{"compound": "Mg4Sc5", "space_group": "No. 139", "method": "DFT (r2SCAN)", "formation energy [eV per atom]": 0.01}
{"compound": "Al2CuFeIr2Zr2", "space_group": "No. 115", "method": "DFT (r2SCAN)", "formation energy [eV per atom]": -0.69}
{"compound": "Al5Ba5Zn", "space_group": "No. 187", "method": "DFT (r2SCAN)", "formation energy [eV per atom]": -0.26}
{"compound": "CeNi4PdH7", "space_group": "F-43m", "method": "DFT (r2SCAN)", "formation energy [eV per atom]": -0.28}
{"compound": "AgCs2F6Pd", "space_group": "No. 225", "method": "DFT (r2SCAN)", "formation energy [eV per atom]": -2.14}
{"compound": "BaO4Pu2", "space_group": "No. 227", "method": "r²SCAN+U", "formation energy [eV per atom]": -3.34}
{"compound": "Cs2HgP2S6", "space_group": "No. 166", "method": "r²SCAN+rVV10", "formation energy [eV per atom]": -0.68}
{"compound": "Cs4AgIBr2", "space_group": "P2/m", "method": "r²SCAN+rVV10", "formation energy [eV per atom]": -1.38}